Simulation summary

compound  symmetry  functional  remark  relative total energy (P41212 phase taken as zero) [meV/atom]
SiO₂  #180  LDA  -  2.25
GeSe₂  #164  PET-MAD-S 1.6 (machine-learned potential)  doubtful: it includes the strain energy of another functional's geometry  99.66